Calculated properties

According to LAK on r2SCAN geometries, a Ga atom (bonded to 5 O at 1.86 to 2.21 Å) in indium gallium oxide (amorphous, 1 In per 5 Ga) (quenched, defect-free, sample ID 8) (remark: such values missed their lab check; a learned potential made the glass) has a C_Q(⁷¹Ga) of -24.6 MHz. According to r²SCAN, a Ga atom (neighbours O at 1.88, 1.90, 1.98 and 2.01 Å; H at 1.65 Å; nearest metal Ga at 2.95 Å; 1.65 Å from the defect) at an O vacancy holding two H (charge +2; as one H on metal and a hydroxyl; the missing O was bonded to 2 Ga and 1 Zn; nearest metals Zn at 1.7 Å, Ga at 1.8 Å, Ga at 3.1 Å, Ga at 3.3 Å and Ga at 3.3 Å) in amorphous Ga-Zn oxide (Ga:Zn = 2:1) (remark: such values missed their lab check; a learned potential made the glass; includes a lasting rearrangement of the glass) has a C_Q(⁷¹Ga) of -11.3 MHz and a quadrupole asymmetry parameter η of 0.51. According to r2SCAN with semicore states, a Ga atom (bonded to 4 O at 1.81 to 1.92 Å) (the 3rd highest in coupling of 6 such) in gallium zinc oxide (amorphous, 1 Ga per 1 Zn) (quenched, defect-free, sample ID 3) (remark: such values missed their lab check; a learned potential made the glass) has a C_Q(⁷¹Ga) of -13.6 MHz. According to r²SCAN, a Ga atom (bonded to 4 O; 2.93 Å from the defect) at an O vacancy (charge +2; the missing O was bonded to 1 In and 2 Ga; nearest metals Ga at 1.8 Å, In at 1.9 Å, Ga at 2.9 Å, Ga at 3.2 Å and In at 3.7 Å) in indium gallium oxide (amorphous, 1 In per 1 Ga) (remark: such values missed their lab check; a learned potential made the glass) has a C_Q(⁷¹Ga) of -13.3 MHz and a quadrupole asymmetry parameter η of 0.48. According to r²SCAN, a Ga atom (bonded to 5 O; to 4 O without the defect; 3.48 Å from the defect) at an O vacancy (charge +2; the missing O was bonded to 3 Ga; nearest metals Ga at 1.8 Å, Ga at 1.9 Å, Ga at 2.6 Å, Ga at 3.2 Å and Ga at 3.3 Å) in gallium zinc oxide (amorphous, 5 Ga per 1 Zn) (remark: such values missed their lab check; a learned potential made the glass; includes a lasting rearrangement of the glass) has a C_Q(⁷¹Ga) of -15.4 MHz and a quadrupole asymmetry parameter η of 0.07. According to r²SCAN, a Ga atom (bonded to 5 O; 3.07 Å from the defect) at interstitial H (charge -1; as a hydroxyl; nearest metals Ga at 2.5 Å, Ga at 2.5 Å, Ga at 2.7 Å, Ga at 2.9 Å and Ga at 3.1 Å) in amorphous Ga2O3 (a-Ga2O3) (remark: such values missed their lab check; a learned potential made the glass; metals trap two of the electrons) has a C_Q(⁷¹Ga) of 24.7 MHz and a quadrupole asymmetry parameter η of 0.79. According to r2SCAN with semicore states, a Ga atom (bonded to 5 O at 1.83 to 2.13 Å) in a-InGaZnO (In:Ga:Zn = 2:1:3) (quenched, defect-free, sample ID 6) (remark: such values missed their lab check; a learned potential made the glass) has a C_Q(⁷¹Ga) of -23.9 MHz. At the LAK on r2SCAN geometries level, a Ga atom (bonded to 4 O at 1.81 to 1.89 Å) in a-InGaZnO (In:Ga:Zn = 1:4:1) (quenched, defect-free, sample ID 7) (remark: such values missed their lab check; a learned potential made the glass) shows a C_Q(⁷¹Ga) of 12.3 MHz. According to HSE06 on r2SCAN geometries, a Ga atom (bonded to 4 O; 3.39 Å from the defect) at an O vacancy (charge 0; the missing O was bonded to 1 Ga and 3 Zn; nearest metals Zn at 1.6 Å, Ga at 1.7 Å, Zn at 2.3 Å, Zn at 2.5 Å and In at 3.2 Å) in a-InGaZnO (In:Ga:Zn = 3:2:1) (remark: such values missed their lab check; a learned potential made the glass) has a C_Q(⁷¹Ga) of 20.5 MHz. According to r²SCAN, a Ga atom (bonded to 4 O; 4.00 Å from the defect) at interstitial H (charge -1; as H on metal; nearest metals In at 1.7 Å, In at 2.7 Å, In at 2.9 Å, In at 3.3 Å and In at 3.4 Å) in amorphous In-Ga oxide (In:Ga = 2:1) (remark: such values missed their lab check; a learned potential made the glass; usually not the lowest form at this charge; includes a lasting rearrangement of the glass) has a C_Q(⁷¹Ga) of 25.8 MHz and a quadrupole asymmetry parameter η of 0.69. At the HSE06 on r2SCAN geometries level, a Ga atom (bonded to 5 O; 2.96 Å from the defect) at interstitial H (charge -1; as a hydroxyl; nearest metals Ga at 2.4 Å, Ga at 2.6 Å, In at 2.7 Å, Ga at 2.9 Å and In at 2.9 Å) in indium gallium oxide (amorphous, 1 In per 2 Ga) (remark: such values missed their lab check; a learned potential made the glass; metals trap two of the electrons, and in HSE06 such forms are almost never as stable as charge +1; includes a lasting rearrangement of the glass) shows a C_Q(⁷¹Ga) of 15.7 MHz. At the r²SCAN level, a Ga atom (bonded to 5 O and 1 H; to 5 O without the defect; 2.10 Å from the defect) at an O vacancy with one H 3.9 Å away (charge -1; as H on metal; the missing O was bonded to 1 In, 2 Ga and 1 Zn; the metals nearest to the vacant site are Zn at 1.5 Å, Ga at 1.8 Å, Ga at 2.1 Å, Zn at 2.6 Å and In at 3.6 Å) in a-InGaZnO (In:Ga:Zn = 2:3:1) (remark: such values missed their lab check; a learned potential made the glass; metals trap two of the electrons, and in HSE06 such forms are almost never as stable as charge +1) shows a C_Q(⁷¹Ga) of 21.0 MHz and a quadrupole asymmetry parameter η of 0.39.